r2SCAN meta-GGA predicts that antipolar Pbca-Hf0.5Zr0.5O2 with 6.25% of the host cations replaced by zinc and 6.25% by tungsten (stress-free, one quasi-random Hf14Zr14Zn2W2O64 cell) (remark: not checked against measurements) has a ΔE vs. Pca2_1 of -4.2 meV per formula unit.
DFT-LDA gives tetragonal (P42/nmc) Hf0.5Zr0.5O2 with Al on 9.38% of the cation sites and V on 9.38% of the cation sites (stress-free, one quasi-random Hf13Zr13Al3V3O64 cell) (remark: the same calculation in r2SCAN+rVV10 missed its lab check; the tetragonal cell is distorted, and is tetragonal only on average) a ΔE vs. Pca2_1 of -42.7 meV per formula unit.
HSE06 on r2SCAN+rVV10 geometries predicts that m-HfO2 (space group P21/c) with substitutional Al at 3.12% of cation sites and H at 1.56% of anion sites (stress-free, one quasi-random Hf31AlO63H cell) (remark: not checked against measurements) has a ΔE vs. Pca2_1 of -66.7 meV per formula unit.
HSE06 on r2SCAN+rVV10 geometries predicts that the nonpolar orthorhombic Pbcn polymorph of Hf0.5Zr0.5O2 at cation fractions of 3.12% Ca and 6.25% Ta (stress-free, one quasi-random Zr15Hf14Ta2CaO64 cell) (remark: not checked against measurements) has a ΔE vs. Pca2_1 of 13.1 meV per formula unit.
GGA-PBEsol gives 3.12 cat.% Al + 3.12 cat.% Gd co-doped tetragonal Hf0.5Zr0.5O2 (P42/nmc) with compensating O vacancies on 1.56% of O sites (stress-free, one quasi-random Hf15Zr15AlGdO63 cell) (remark: the same calculation in r2SCAN+rVV10 missed its lab check) a ΔE vs. Pca2_1 of 10.2 meV per formula unit.
r2SCAN meta-GGA predicts that monoclinic (P21/c) ZrO2 with Tm on 6.25% of the cation sites and compensating vacancies on 1.56% of the O sites (stress-free, one quasi-random Zr30Tm2O63 cell) (remark: not checked against measurements) has a ΔE vs. Pca2_1 of -42.9 meV per formula unit.
GGA-PBEsol predicts that the P21/c monoclinic phase of HfO2 with Y dopants on 3.12% of cation sites and P co-dopants on 3.12% (stress-free, one quasi-random Hf30YPO64 cell) (remark: not checked against measurements) has a ΔE vs. Pca2_1 of -54.5 meV per formula unit.
GGA-PBEsol gives the P21/c monoclinic phase of Hf0.75Zr0.25O2 with Al dopants at 6.25% of cation sites and charge-neutralizing O vacancies at 1.56% of sites (stress-free, one quasi-random Hf23Zr7Al2O63 cell) (remark: not checked against measurements) a ΔE vs. Pca2_1 of -54.7 meV per formula unit.
r2SCAN+rVV10 gives Y:HfO2 in the antipolar Pbca phase with 12.5% cation-site substitution and compensating vacancies on 3.12% of the O sublattice, dopants filling adjacent polar-phase (001) cation planes in turn (stress-free, Hf28Y4O62 cell) (remark: not checked against measurements; a more distorted form of the stress-free polar phase is lower) a ΔE vs. Pca2_1 of -24.8 meV per formula unit.
DFT-LDA predicts that Y:HfO2 in the antipolar Pbca phase with 6.25% cation-site substitution and compensating vacancies on 1.56% of the O sublattice, dopants filling adjacent polar-phase (001) cation planes in turn (stress-free, Hf30Y2O63 cell) (remark: not checked against measurements) has a ΔE vs. Pca2_1 of -17.2 meV per formula unit.
DFT-LDA gives Hf0.5Zr0.5O2, antipolar o-phase (Pbca), Sr on 3.12% of cation sites, 1.56% of O sites vacant for charge compensation and another 1.56% of O sites vacant without compensation (stress-free, one quasi-random Zr16Hf15SrO62 cell) (remark: not checked against measurements) a ΔE vs. Pca2_1 of -15.6 meV per formula unit.
HSE06 on r2SCAN+rVV10 geometries gives monoclinic (P21/c) HfO2 with Sr on 6.25% of the cation sites and Ta on 12.5% of the cation sites (stress-free, one quasi-random Hf26Ta4Sr2O64 cell) (remark: not checked against measurements) a ΔE vs. Pca2_1 of -77.0 meV per formula unit.
HSE06 on r2SCAN+rVV10 geometries predicts that non-polar orthorhombic (Pbcn) Hf0.75Zr0.25O2 with La on 6.25% of the cation sites and compensating vacancies on 1.56% of the O sites (stress-free, one quasi-random Hf23Zr7La2O63 cell) (remark: not checked against measurements) has a ΔE vs. Pca2_1 of 30.3 meV per formula unit.
r2SCAN+rVV10 gives antipolar orthorhombic (Pbca) HfO2 with S on 6.25% of the anion sites (stress-free, Hf32O60S4 cell) (remark: not checked against measurements) a ΔE vs. Pca2_1 of -32.1 meV per formula unit.
r2SCAN meta-GGA gives non-polar orthorhombic (Pbcn) ZrO2 with Y on 6.25% of the cation sites and Cl on 3.12% of the anion sites (stress-free, one quasi-random Zr30Y2O62Cl2 cell) (remark: not checked against measurements) a ΔE vs. Pca2_1 of 44.8 meV per formula unit.
DFT-LDA gives antipolar Pbca-HfO2 with 9.38% of the host cations replaced by yttrium and 9.38% by vanadium (stress-free, one quasi-random Hf26Y3V3O64 cell) (remark: not checked against measurements) a ΔE vs. Pca2_1 of -1.4 meV per formula unit.